PBE+D3(BJ) run on HfS2Te2W (space group P-6m2) finished: ΔEf = -0.66 eV per atom
GGA-PBEsol run on rutile CoF2, under +6.75% shear between [100] and [001] finished: mean NN distance = 1.978 Å, minimum distance from Co to its nearest neighbors = 1.978 Å, longest center-to-vertex distance in the Co coordination polyhedron = 2.072 Å
PET-MAD-S 1.6 (machine-learned potential) run on Cu2HgTiTe4 (space group I-42m) (remark: without LO-TO splitting) finished: highest Γ-point phonon frequency = 279 1/cm
MACE-MPA-0 (machine-learned potential) run on CMoN2Nb2 (space group P-6m2) finished: mean atomic volume = 10.9 Å³ per atom
revTPSS run on barium iron niobium oxide (Ba2FeNbO6) (space group P4/mmm), P4/mmm configuration, 33% heteroatomic pairs (remark: not the ground state) finished: density of electronic states g(E) within roughly 0.4 eV on either side of the Fermi level = 0.196 states/eV per atom, spin polarisation near the Fermi level = -40.78 %, largest atomic spin magnetic moment = 3.663 Bohr magnetons
LDA run on PbSeTeZn (space group R3m) finished: mean atomic volume = 31.1 Å³ per atom
SevenNet-0 (machine-learned potential) run on AsC2CuO6 (space group R-3) finished: mean atomic volume = 10.4 Å³ per atom
r²SCAN run on Mg7V intermetallic (space group Fm-3m) (remark: not the ground state) finished: density of electronic states g(E) within roughly 0.2 eV on either side of the Fermi level = 0.627 states/eV per atom, spin polarisation near the Fermi level = 20.05 %, largest atomic spin magnetic moment = 2.812 Bohr magnetons
PBE+D3(BJ) run on tantalum oxide (TaO2) (space group R-3m) finished: density of electronic states g(E) within roughly 0.2 eV on either side of the Fermi level = 0.711 states/eV per atom, Fermi velocity averaged over the Fermi surface = 3.116 10⁵ m/s, isotropically averaged Drude plasma energy = 4.527 eV, Drude ħω_p (ab-plane component) = 5.380 eV, c-axis unscreened plasma energy = 1.897 eV, mean ρ0 × λ over crystal directions = 9.594 10⁻¹⁶ Ω m²
PET-MAD-S 1.6 (machine-learned potential) run on titanium vanadium nitride (Ti3V2N5) (space group Immm) finished: lowest optical-branch frequency at the BZ center (negative for an imaginary mode) = -85.79 1/cm
GGA-PBEsol run on Co3Cu intermetallic (space group P-3m1), (11-20)-plane biaxial strain: +0.75% finished: mean atomic volume = 10.7 Å³ per atom
r²SCAN+rVV10 run on hafnium chloride (HfCl4) (space group P2/c) finished: computed min. direct gap = 4.394 eV
HSE run on tausonite (O3SrTi) finished: computed min. direct gap = 3.703 eV [lab value: smallest direct gap = 3.75 eV (cubic perovskite, Γ-Γ)]
EAM (force field) run on CuFe (space group P-6m2), -3% biaxial strain in the (10-10) plane finished: mean atomic volume = 11.6 Å³ per atom
SevenNet-l3i5 (machine-learned potential) run on PtPdSi (space group P-62m), -1.5% biaxial strain in the (0001) plane, other dimensions held finished: lowest optical-branch frequency at the BZ center (negative for an imaginary mode) = 38.62 1/cm
HSE run on HfNiGe (space group F-43m) finished: computed bandgap = 0.74 eV
MACE-MPA-0 (machine-learned potential) run on Fe3Mn intermetallic (space group Pm-3m) finished: mean atomic volume = 11.0 Å³ per atom
PBE+D3 run on β-InSe, under biaxial strain of -4.5% in the (0001) plane, other dimensions fixed finished: electron effective mass m* = 0.10 mₑ [lab value: unstrained InSe (phase not stated): electron mass = 0.143 m_e]
SevenNet-l3i5 (machine-learned potential) run on bismuth gallium oxide (BiGaO3) (space group C2/m) finished: lowest optical-branch frequency at the BZ center (negative for an imaginary mode) = 42.48 1/cm
MACE-MPA-0 (machine-learned potential) run on Si3Sn (space group Cm), on the lattice of Ga3Sn finished: lowest optical-branch frequency at the BZ center (negative for an imaginary mode) = 74.47 1/cm
LDA run on ordered In0.5Ga0.5P0.5As0.5 (space group P3m1), ε_[0001] = -3%, uniaxial finished: energy difference ΔE with respect to the unstrained lattice = 9.342 meV atom⁻¹, stress along the uniaxial loading direction (positive for tension) = -4.220 GPa
GGA-PBE run on HfS2Se2Sn, nanosheet, in-plane uniaxial ε = -0.8%, ⊥ shortest lattice translation (remark: doubtful) finished: work function Φ = 6.02 eV
rev-vdW-DF2 run on indium silver oxide (InAgO) (space group Pma2), ε_[010] = -0.8%, uniaxial finished: longest center-to-vertex distance in the In coordination polyhedron = 2.176 Å, average transverse strain = 0.378 %
GGA-PBE run on ordered Ta0.5Nb0.5N (space group P-6), (0001)-plane biaxial strain: -0.8% finished: perpendicular strain ε⊥ along the (0001) normal = 0.412 %